First-principles data

Q: What does transition-state theory on rev-vdW-DF2//r2SCAN+rVV10 give for bis(cyclopentadienyl)nickel adsorbed on a full inhibitor layer of (dimethylamino)trimethylsilane (bound by SiMe3(NMe2) + H* → SiC3H9* + C2H7N; 2.8 per nm²), less one molecule per cell, on a-SiO2 slab with 4.1 surface OH per nm² (in-plane cell area 1.45 nm²) (remark: not checked against measurements; one patch of a glass that a learned potential made; the slab has a lower form; with estimated vibrations)?
A: The Arrhenius parameter Ea of molecular desorption at 250 °C is 0.52 eV, the log10 of the molecular desorption rate constant in s⁻¹ at 150 °C is 10.0, the log10 of the molecular desorption rate constant in s⁻¹ at 250 °C is 11.2 and the log10 of the molecular desorption rate constant in s⁻¹ at 350 °C is 12.0.

Q: What does transition-state theory on optB88-vdW//r2SCAN+rVV10 give for tris(acetylacetonato)ruthenium adsorbed on a-HfO2 slab with 6.7 surface OH per nm² (in-plane cell area 2.39 nm²) (remark: not checked against measurements; one patch of a glass that a learned potential made)?
A: The Arrhenius parameter Ea of molecular desorption at 250 °C is 1.58 eV, the log10 of the molecular desorption rate constant in s⁻¹ at 150 °C is 2.1, the log10 of the molecular desorption rate constant in s⁻¹ at 250 °C is 5.7, the log10 of the molecular desorption rate constant in s⁻¹ at 350 °C is 8.1 and the log10 of the molecular desorption rate constant in s⁻¹ at 450 °C is 9.9.

Q: What does transition-state theory on optB88-vdW//r2SCAN+rVV10 give for triisobutylaluminium adsorbed on a full inhibitor layer of (dimethylamino)trimethylsilane (bound by SiMe3(NMe2) → SiC5H14N* + ½ H2; 2.0 per nm²), less one molecule per cell, on pristine W(110) (in-plane cell area 1.48 nm²) (remark: not checked against measurements; with estimated vibrations)?
A: The Arrhenius parameter Ea of molecular desorption at 250 °C is 1.97 eV, the log10 of the molecular desorption rate constant in s⁻¹ at 150 °C is -2.7, the log10 of the molecular desorption rate constant in s⁻¹ at 250 °C is 1.8 and the log10 of the molecular desorption rate constant in s⁻¹ at 350 °C is 4.8.

Task: estimate the transition-state theory on optB88-vdW//r2SCAN+rVV10 result for bis(ethylcyclopentadienyl)ruthenium adsorbed on a full inhibitor layer of butanethiol (bound by BuSH + OH* → C4H9S* + H2O; 4.1 per nm²) on a-MoO3 with 4.1 OH/nm² (Mo native oxide model) (in-plane cell area 1.46 nm²) (remark: not checked against measurements; one patch of a glass that a learned potential made; with estimated vibrations).
Answer: Arrhenius parameter Ea of molecular desorption at 250 °C 1.10 eV, log10 of the molecular desorption rate constant in s⁻¹ at 150 °C 5.2, log10 of the molecular desorption rate constant in s⁻¹ at 250 °C 7.7 and log10 of the molecular desorption rate constant in s⁻¹ at 350 °C 9.4